[LDA (VWN)] ordered CdSe0.75S0.25 [No. 215] (remark: doubtful: it includes the strain energy of another functional's geometry): excess enthalpy over a mechanical mixture of F-43m CdSe and F-43m CdS = 4.178 meV/atom